Calculated properties

We ran r2SCAN meta-GGA on a Fe substitutional on Hf (Fe<sub>Hf</sub>) in monoclinic hafnium(IV) oxide (q = -2, 4 unpaired spins) and found that its distance from Fe to O (the nearest O) is 2.02 Å, its stretching force constant between Fe and O (the nearest O) is 3.5 eV/Å², its distance from Fe to O (the 2nd nearest O) is 2.06 Å, its stretching force constant between Fe and O (the 2nd nearest O) is 2.7 eV/Å², its distance from Fe to O (the 3rd nearest O) is 2.21 Å and its stretching force constant between Fe and O (the 3rd nearest O) is 0.9 eV/Å². We ran r2SCAN meta-GGA on a Fe substitutional on Ga (Fe<sub>Ga</sub>) in β-gallium sesquioxide [C2/m, No. 12] (octahedral Ga site, charge state +1, 2 unpaired electrons) and found that its distance from Fe to O (the 5th to 6th nearest O) is 1.99 Å and its stretching force constant between Fe and O (the 5th to 6th nearest O) is 3.3 eV/Å².